Computed values

Formula; Space group; Method; Incompressibility [GPa]
monoclinic PtTeI2; P21/m, monoclinic; r²SCAN+rVV10; 30
tetragonal La4SbTe7; P-4m2, tetragonal; r²SCAN+rVV10; 60